DFT results

With transition-state theory on optB88-vdW//r²SCAN+rVV10, we obtain for the reaction O-H* + HfCp(NMe2)3 → O-Hf(C5H5)(NMe2)2* + HNMe2 (HfCp(NMe2)3 = (cyclopentadienyl)tris(dimethylamido)hafnium) at a full inhibitor layer of butyltrihydroxysilane (bound by Si(nBu)(OH)3 + H* → SiC4H11O2* + H2O; 2.8 per nm²) on amorphous SiO2 with 4.1 OH/nm² (cell footprint 1.45 nm², gas pressure set to 10 Pa) (remark: not checked against measurements; an unconfirmed saddle; one patch of a glass that a learned potential made; the slab has a lower form; with estimated vibrations) a log10 of the rate constant from the adsorbed state in s⁻¹ at 250 °C of -2.7.